DFT results

La5InSn3 (space group P63/mcm) by DFT (r2SCAN) -> volume 32.2 Å³ per atom
VMn5Ga2 (space group I4/mmm) by DFT (r2SCAN) -> interband ε2 (3 eV) 13, interband ε2 (5 eV) 11
ScNiGa2 (space group Cmcm) by DFT (r2SCAN) (remark: metallic, and in good metals electrons carry most of the heat) -> electronic thermal conductivity by Wiedemann Franz at 300 K 38 W/(m K), bulk over shear modulus 1.72, longitudinal sound speed 5.66 km/s, transverse sound speed 3.24 km/s, mean sound speed 3.60 km/s, Debye temperature 431 K, minimum lattice thermal conductivity 1.1 W/(m K)
Sr3Al2PuO9 (space group P-3m1) by DFT (r2SCAN) -> energy above hull 51 meV/atom, cohesive energy 5.90 eV/atom, density 6.43 g/cm³, formation energy with spin-orbit coupling -3.167 eV/atom